DFT results

Task: estimate the DFT (PBEsol) result for polar o-HfO$_{2}$ with 6.25% of the cations replaced by Ba and 3.12% of the O sites left vacant as compensation (fully relaxed, single Hf$_{30}$Ba$_{2}$O$_{62}$ SQS).
Answer: ε$_{r}$^S (static, mean) 23.0, static dielectric constant for E ∥ a (long axis), clamped cell 21.4, low-frequency dielectric constant along [010], clamped cell 23.5 and ε$_{c}$ at fixed strain (static, polar axis) 24.3

Q: What does r2SCAN+rVV10 with PBEsol's Born charges and ε∞ give for RP-phase Sr$_{2}$TiO$_{4}$ with 1 Hf_Ti per 4 f.u. (stress-free, space group P4/m, the ideal Ruddlesden-Popper cell's axes a ≤ b, single domain at 0 K and fixed strain) (remark: this method missed its lab check)?
A: The ⟨ε$_{s}$⟩ is 61.1, the static dielectric constant ε$_{0}$ in the a direction is 82.5, the ε$_{b}$(0) is 82.5 and the zero-frequency relative permittivity for E ∥ c is 18.3.

Q: What does DFT (PBEsol) give for polar orthorhombic Hf$_{0.5}$Zr$_{0.5}$O$_{2}$ (space group Pca2_1) with 6.25% of the cations replaced by In and 6.25% by Ta (fully relaxed, single Hf$_{14}$Zr$_{14}$In$_{2}$Ta$_{2}$O$_{64}$ SQS)?
A: The ε$_{r}$^S (static, mean) is 24.5, the static dielectric constant for E ∥ a (long axis), clamped cell is 21.5, the low-frequency dielectric constant along [010], clamped cell is 27.1 and the ε$_{c}$ at fixed strain (static, polar axis) is 24.9.

Task: estimate the DFT (r2SCAN) result for t-phase HfO$_{2}$ (space group P42/nmc) with 3.12 cation% Y and 3.12 cation% Ta (fully relaxed, single Hf$_{30}$YTaO$_{64}$ SQS) (remark: the same calculation in r2SCAN+rVV10 missed its lab check; the tetragonal cell is distorted, and is tetragonal only on average; the cell is held, and may deform if free).
Answer: ε$_{r}$^S (static, mean) 59.2, lowest eigenvalue of the clamped static dielectric tensor 18.5, second-largest principal static permittivity at constant strain 62.5 and highest principal static relative permittivity at constant strain 96.7

Q: What does r2SCAN+rVV10 give for monoclinic (P21/c) Hf0.5Zr0.5O2 (clamped to the polar phase's (011) plane at -1% biaxial strain, in its own lowest orientation, one quasi-random Hf16Zr16O64 cell) (remark: not checked against measurements)?
A: The ε$_{r}$^S (static, mean) is 21.9, the static permittivity normal to the film (at fixed strain, with its long axis at about 45° to the film's normal, its twofold axis in the film's plane and the normal within its acute angle) is 18.8, the average ion-clamped dielectric constant ε$_{∞}$ is 4.72, the lowest eigenvalue of the clamped static dielectric tensor is 16.2, the second-largest principal static permittivity at constant strain is 22.8 and the highest principal static relative permittivity at constant strain is 26.6.

Q: What does DFT (r2SCAN) give for polar o-ZrO$_{2}$ with 3.12% of the cations replaced by Ba and 1.56% of the O sites left vacant as compensation ((111) film, +1% biaxial strain, one Zr$_{31}$BaO$_{63}$ SQS) (remark: not checked against measurements)?
A: The ε$_{r}$^S (static, mean) is 27.3, the static relative permittivity ε$_{r}$ along the film normal at constant strain is 26.7, the average ion-clamped dielectric constant ε$_{∞}$ is 4.99, the static dielectric constant for E ∥ a (long axis), clamped cell is 23.1, the low-frequency dielectric constant along [010], clamped cell is 29.0 and the ε$_{c}$ at fixed strain (static, polar axis) is 30.0.

Task: estimate the DFT (r2SCAN) result for Hf$_{0.5}$Zr$_{0.5}$O$_{2}$ in the polar orthorhombic Pca2_1 structure with Al replacing 3.12% and Y replacing 3.12% of the cations, charge-balanced by vacancies on 1.56% of the O sites (fully relaxed, single Hf$_{15}$Zr$_{15}$AlYO$_{63}$ SQS).
Answer: ε$_{r}$^S (static, mean) 23.9, static dielectric constant for E ∥ a (long axis), clamped cell 19.8, low-frequency dielectric constant along [010], clamped cell 25.6 and ε$_{c}$ at fixed strain (static, polar axis) 26.2

Q: What does DFT (r2SCAN) give for polar o-HfO$_{2}$ with 6.25% of the cations replaced by Gd and 1.56% of the O sites left vacant as compensation ((111) film, 0% biaxial strain, one Hf$_{30}$Gd$_{2}$O$_{63}$ SQS) (remark: not checked against measurements)?
A: The ε$_{r}$^S (static, mean) is 22.0, the static relative permittivity ε$_{r}$ along the film normal at constant strain is 21.8, the average ion-clamped dielectric constant ε$_{∞}$ is 4.66, the static dielectric constant for E ∥ a (long axis), clamped cell is 19.3, the low-frequency dielectric constant along [010], clamped cell is 23.5 and the ε$_{c}$ at fixed strain (static, polar axis) is 23.1.

Q: What does DFT-LDA give for tetragonal (P42/nmc) Hf0.5Zr0.5O2 with Ti on 12.5% of the cation sites (clamped to the polar phase's (001) plane at 0% biaxial strain, in its own lowest orientation, one quasi-random Hf14Zr14Ti4O64 cell) (remark: the same calculation in r2SCAN+rVV10 missed its lab check; the tetragonal cell is distorted, and is tetragonal only on average)?
A: The ε$_{r}$^S (static, mean) is 41.2, the ε$_{⊥}$ at constant strain (4-fold axis in-plane) is 52.9, the lowest eigenvalue of the clamped static dielectric tensor is 20.1, the second-largest principal static permittivity at constant strain is 47.4 and the highest principal static relative permittivity at constant strain is 56.0.

Task: estimate the DFT-LDA result for Ba$_{4}$Zr$_{3}$O$_{10}$ (Ruddlesden-Popper) (stress-free, space group Cmce, the ideal Ruddlesden-Popper cell's axes a ≤ b, single domain at 0 K and fixed strain) (remark: its symmetry isn't settled; one mode may be slightly unstable).
Answer: ⟨ε$_{s}$⟩ 42.0, static dielectric constant ε$_{0}$ in the a direction 48.8, ε$_{b}$(0) 48.8 and zero-frequency relative permittivity for E ∥ c 28.3

Q: What does hybrid DFT (HSE06) give for polar o-Hf$_{0.5}$Zr$_{0.5}$O$_{2}$ with 18.8% of the cations replaced by In and 4.69% of the O sites left vacant as compensation (fully relaxed, single Hf$_{13}$Zr$_{13}$In$_{6}$O$_{61}$ SQS) (remark: the polar phase is strongly distorted; a more distorted form of the stress-free polar phase is lower)?
A: The ε$_{r}$^S (static, mean) is 25.7, the static dielectric constant for E ∥ a (long axis), clamped cell is 22.5, the low-frequency dielectric constant along [010], clamped cell is 26.1 and the ε$_{c}$ at fixed strain (static, polar axis) is 28.3.

Q: What does DFT (PBEsol) give for Er-doped m-ZrO$_{2}$ (P21/c), 18.8 cat% Er, with 4.69% compensating O vacancies (fully relaxed, single Zr$_{26}$Er$_{6}$O$_{61}$ SQS)?
A: The ε$_{r}$^S (static, mean) is 19.4, the lowest eigenvalue of the clamped static dielectric tensor is 17.1, the second-largest principal static permittivity at constant strain is 19.9 and the highest principal static relative permittivity at constant strain is 21.2.